Calculated properties

Within r2SCAN+rVV10, the (100) surface of Ba4Pt2Bi in I-42d (remark: perhaps lowered by a distortion) is found to have a surface energy of 0.57 J/m². a MgTlLi₂SbSe₄(112̄0) slab in R3m was studied in r2SCAN+rVV10, where its surface energy equals 0.55 J/m². The (101) surface of SrLaHfTaO7 in Imma was studied in DFT-r2SCAN, where its surface energy equals 1.33 J/m². Within DFT-r2SCAN, an Ag₂Ba₈As₂Se₃S(001) slab in P4̄m2 is found to have a surface energy of 0.35 J/m². Within r2SCAN+rVV10, a Sc₁₀Cu₄Tl₅S₂₀(310) slab in Cmcm (remark: perhaps lowered by a distortion) is found to have a surface energy of 0.74 J/m². The (011) surface of Li2PbO2 in P-1 was studied in DFT-r2SCAN, where its surface energy equals 0.36 J/m². Within DFT-r2SCAN, a NiWB(101) slab in Pnma (spin-restricted) is found to have a surface energy of 3.44 J/m². a Ti₄Sc₃Mn₅O₁₆(011) slab in Pm was studied in DFT-r2SCAN, where its surface energy equals 1.31 J/m². a ZnCd₃Te₂Se₂(110) slab in Pmn2₁ was studied in r2SCAN+rVV10, where its surface energy equals 0.38 J/m². a Ga₂Y₄O₉(111̄) slab in P2₁/c was studied in DFT-r2SCAN, where its surface energy equals 1.24 J/m². an AlGaCs₂Te₄(100) slab in C2 was studied in DFT-r2SCAN, where its surface energy equals 0.18 J/m². a Bi₃AsTe₃(201) slab in P2₁/m was studied in r2SCAN+rVV10, where its surface energy equals 0.30 J/m². Within DFT-r2SCAN, the (111) surface of CaMgNi4 in F-43m is found to have a surface energy of 1.51 J/m². Within DFT-r2SCAN, the (0001) surface of Hf9N8Te8 in R-3m is found to have a surface energy of 0.47 J/m². Within r2SCAN+rVV10, a Na₃KGe₁₂P₁₂(100) slab in P4/m is found to have a surface energy of 0.20 J/m². a NiMgLa₄(100) slab in F4̄3m (spin-restricted) was studied in DFT-r2SCAN, where its surface energy equals 0.86 J/m². The (10-13) surface of BaNbW2N6 in P63/mcm was studied in DFT-r2SCAN, where its surface energy equals 0.02 J/m². Within DFT-r2SCAN, a Nb₂CrO₃(001) slab in P4/mmm is found to have a surface energy of 1.78 J/m². Within DFT-r2SCAN, an AcSCl(331) slab in F4̄3m is found to have a surface energy of 0.49 J/m². Within r2SCAN+rVV10, a K₂AgHF₂I₂(011) slab in C222₁ is found to have a surface energy of 0.24 J/m². a GaFe(100) slab in Pnma was studied in DFT-r2SCAN, where its surface energy equals 1.16 J/m². a GeTe₃(011) slab in Pmm2 was studied in r2SCAN+rVV10, where its surface energy equals 0.36 J/m². Within r2SCAN+rVV10, a TeO₂(001) slab in P4₁2₁2 is found to have a surface energy of 0.56 J/m². Within DFT-r2SCAN, a ZnZrSi(112) slab in Pnma is found to have a surface energy of 1.55 J/m².